crystal & case & functional & remark & Arrhenius activation energy for product desorption into the gas phase at 250 °C [eV] & log10[k$_{des}$(product) (s⁻¹)] at 250 °C \\
\hline
amorphous SiO$_{2}$ with 4.1×10¹⁴ OH/cm² & reaction O-H* + Mo(MeCp)(CO)2(NO) → O-Mo(CO)2(NO)* + MeCpH (Mo(MeCp)(CO)2(NO) = dicarbonyl(methylcyclopentadienyl)(nitrosyl)molybdenum) at a full inhibitor layer of (dimethylamino)trimethylsilane (bound by SiMe3(NMe2) + H* → SiC3H9* + C2H7N; 2.8 per nm²), less one molecule per cell,, 1.45 nm² cell, gas at 10 Pa & transition-state theory on ωB97M-V//r²SCAN+rVV10 & not checked against measurements; includes a rearrangement of the surface; one patch of a glass that a learned potential made; the slab has a lower form; with estimated vibrations & 0.72 & 10.6 \\
bare amorphous HfO2 & reaction [C4H9S]* + Hf(NMe2)4 → NMe2* + [C4H9S]Hf(NMe2)3 (Hf(NMe2)4 = tetrakis(dimethylamido)hafnium) at a full inhibitor layer of butanethiol (bound by BuSH → C4H9S* + H*; 0.8 per nm²), 1.19 nm² cell, gas at 10 Pa & transition-state theory on optB88-vdW//r²SCAN+rVV10 & not checked against measurements; in the adsorbed product the ligand only bridges to the surface; one patch of a glass that a learned potential made; with estimated vibrations & 1.33 & 9.5 \\